Simulation summary

With r2SCAN+rVV10, we obtain for PbAt2 [P63mc] (+2.4% uniaxial strain along [11-20], other dimensions held) a total energy per atom referenced to zero strain of 2.009 meV atom⁻¹ and a σ (uniaxial, tension positive) of 0.590 GPa.
Calculations on BAlAs2 [#25] ((001) biaxial strain, ε = -3%) with DFT (PBEsol) yield a total energy per atom referenced to zero strain of 18.38 meV atom⁻¹ and a direction-averaged in-plane stress σip (positive for tension) of -5.762 GPa.
With r2SCAN+rVV10, we obtain for 2H-YCuO2 [#194] ((0001) biaxial strain, ε = -1%) a total energy per atom referenced to zero strain of 1.942 meV atom⁻¹ and a direction-averaged in-plane stress σip (positive for tension) of -2.075 GPa.
With GFN1-xTB (tight binding), we obtain for ordered Sn0.0625Ge0.75Si0.1875 [#156] ((0001) biaxial strain, ε = +3%) a total energy per atom referenced to zero strain of 16.75 meV atom⁻¹ and a direction-averaged in-plane stress σip (positive for tension) of 3.495 GPa.
Calculations on ordered InP0.8Sb0.2 [#119] ((001) biaxial strain, ε = -3%) with GFN1-xTB (tight binding) yield a total energy per atom referenced to zero strain of 11.36 meV atom⁻¹ and a direction-averaged in-plane stress σip (positive for tension) of -2.163 GPa.
Calculations on BaCaMg intermetallic [#107] ((110) biaxial strain, ε = +2%) with PET-OMat-S (machine-learned potential) yield a total energy per atom referenced to zero strain of 3.175 meV atom⁻¹ and a direction-averaged in-plane stress σip (positive for tension) of 0.614 GPa.
Calculations on TiAu4 [I4/m] (+0.8% biaxial strain in the (110) plane) with r2SCAN meta-GGA yield a total energy per atom referenced to zero strain of 1.217 meV atom⁻¹ and a direction-averaged in-plane stress σip (positive for tension) of 1.392 GPa.
With DFT (PBEsol), we obtain for ordered Ge0.75Si0.25 [#115] (-1.5% uniaxial deformation along [001]) a total energy per atom referenced to zero strain of 1.524 meV atom⁻¹ and a σ (uniaxial, tension positive) of -1.458 GPa.
Calculations on In2ZrF6 (indium zirconium fluoride) [#164] ((0001) biaxial strain, ε = -3.6%) with r2SCAN+rVV10 yield a total energy per atom referenced to zero strain of 6.919 meV atom⁻¹ and a direction-averaged in-plane stress σip (positive for tension) of -1.798 GPa.
Calculations on bismuth(III) sulfide (Bi2S3) [#167] (-0.8% uniaxial deformation along [0001]) with r2SCAN meta-GGA yield a total energy per atom referenced to zero strain of 0.154 meV atom⁻¹ and a σ (uniaxial, tension positive) of -0.239 GPa.
Calculations on HgGa4P4Te [#160] (-3.6% biaxial strain in (0001), no Poisson relaxation) with HSE06 hybrid DFT yield a total energy per atom referenced to zero strain of 35.65 meV atom⁻¹ and a direction-averaged in-plane stress σip (positive for tension) of -7.555 GPa.
Calculations on wurtzite zinc(II) oxide (-1% uniaxial deformation along [1-100]) with PET-OMAD-S+D3(BJ) (machine-learned potential) yield a total energy per atom referenced to zero strain of 0.388 meV atom⁻¹ and a σ (uniaxial, tension positive) of -1.037 GPa.
Calculations on SnSi7 [R3] (+4.5% biaxial strain in the (0001) plane, other dimensions held) with DFT-LDA yield a total energy per atom referenced to zero strain of 41.86 meV atom⁻¹ and a direction-averaged in-plane stress σip (positive for tension) of 7.134 GPa.
With PET-MAD-S 1.6 (machine-learned potential), we obtain for Mg2Cd5STe6 [#160] ((0001) biaxial strain, ε = +1.2%) a total energy per atom referenced to zero strain of 2.103 meV atom⁻¹ and a direction-averaged in-plane stress σip (positive for tension) of 0.808 GPa.
Calculations on ordered Mg0.4Zn0.6Se0.8Te0.2 [#160] (-1.2% uniaxial deformation along [1-100]) with DFT (PBEsol) yield a total energy per atom referenced to zero strain of 0.668 meV atom⁻¹ and a σ (uniaxial, tension positive) of -0.710 GPa.
Calculations on PtS2Cl2 [#12] (+1.6% uniaxial deformation along [010]) with vdW-DF3-opt2 yield a total energy per atom referenced to zero strain of 1.531 meV atom⁻¹ and a σ (uniaxial, tension positive) of 1.611 GPa.
With DFT (PBEsol), we obtain for ordered Sr0.2Ca0.8O [#12] ((001) biaxial strain, ε = -0.8%) a total energy per atom referenced to zero strain of 1.350 meV atom⁻¹ and a direction-averaged in-plane stress σip (positive for tension) of -1.931 GPa.
With CHGNet 0.3.0 (machine-learned potential), we obtain for TaNb2Cr2Mo [Cmmm] (-1.2% biaxial strain in the (010) plane) a total energy per atom referenced to zero strain of 3.965 meV atom⁻¹ and a direction-averaged in-plane stress σip (positive for tension) of -3.540 GPa.
With DFT-LDA, we obtain for In2CdF4 (indium cadmium fluoride) [#139] ((001) biaxial strain, ε = +2.4%) a total energy per atom referenced to zero strain of 6.489 meV atom⁻¹ and a direction-averaged in-plane stress σip (positive for tension) of 2.678 GPa.
With r2SCAN meta-GGA, we obtain for ordered AlAs0.2Sb0.8 [#160] (+1% uniaxial deformation along [1-100]) a total energy per atom referenced to zero strain of 0.779 meV atom⁻¹ and a σ (uniaxial, tension positive) of 0.888 GPa.
Calculations on RbK2InCl4 (rubidium potassium indium chloride) [#10] ((001) biaxial strain, ε = +1.5%) with DFT-LDA yield a total energy per atom referenced to zero strain of 0.971 meV atom⁻¹ and a direction-averaged in-plane stress σip (positive for tension) of 0.345 GPa.
Calculations on Mg2Si [Fm-3m] (+2.4% uniaxial strain along [001], other dimensions held) with DFT-LDA yield a total energy per atom referenced to zero strain of 4.705 meV atom⁻¹ and a σ (uniaxial, tension positive) of 2.963 GPa.
Calculations on silicon carbide (SiC) [#65] (strained +6.75% in shear between [010] and [100]) with r2SCAN+D3(BJ) yield a total energy per atom referenced to zero strain of 3.088 meV atom⁻¹ and a shear component of the stress tensor of 1.091 GPa.
With r2SCAN+SOC, we obtain for Ba2Tl2O5 (barium thallium oxide) [#46] (+2.4% biaxial strain in (001), no Poisson relaxation) a total energy per atom referenced to zero strain of 12.82 meV atom⁻¹ and a direction-averaged in-plane stress σip (positive for tension) of 4.424 GPa.
Calculations on SnSi2Ge3 [#8] ((001) biaxial strain, ε = +2%) with rVV10 yield a total energy per atom referenced to zero strain of 7.170 meV atom⁻¹ and a direction-averaged in-plane stress σip (positive for tension) of 2.190 GPa.
With DFT (PBEsol), we obtain for Al2BAs3 [#44] (+1% biaxial strain in (100), no Poisson relaxation) a total energy per atom referenced to zero strain of 2.675 meV atom⁻¹ and a direction-averaged in-plane stress σip (positive for tension) of 2.195 GPa.
With PET-OMat-S (machine-learned potential), we obtain for Heusler Co2MnGa [Fm-3m] (+1% biaxial strain in the (111) plane) a total energy per atom referenced to zero strain of 2.985 meV atom⁻¹ and a direction-averaged in-plane stress σip (positive for tension) of 4.011 GPa.
Calculations on ZrPtS3Te [P3m1] (+0.5% biaxial strain in the (0001) plane) with rVV10 yield a total energy per atom referenced to zero strain of 0.476 meV atom⁻¹ and a direction-averaged in-plane stress σip (positive for tension) of 0.682 GPa.
Calculations on CGe2Si5 [#121] (strained +1.5% in shear between [110] and [001]) with PET-OMat-S+D3(BJ) (machine-learned potential) yield a total energy per atom referenced to zero strain of 1.057 meV atom⁻¹ and a shear component of the stress tensor of 1.269 GPa.
Calculations on CaZn3SeTe3 [#160] ((0001) biaxial strain, ε = -0.8%) with r2SCAN meta-GGA yield a total energy per atom referenced to zero strain of 1.026 meV atom⁻¹ and a direction-averaged in-plane stress σip (positive for tension) of -0.690 GPa.
With r2SCAN+D3(BJ), we obtain for Ca3Sb2S4Te2 [#166] (+1.5% biaxial strain in (0001), no Poisson relaxation) a total energy per atom referenced to zero strain of 4.293 meV atom⁻¹ and a direction-averaged in-plane stress σip (positive for tension) of 1.697 GPa.
With DFT-LDA, we obtain for Ba3OS2 [#164] (+1.6% uniaxial deformation along [1-100]) a total energy per atom referenced to zero strain of 0.985 meV atom⁻¹ and a σ (uniaxial, tension positive) of 0.785 GPa.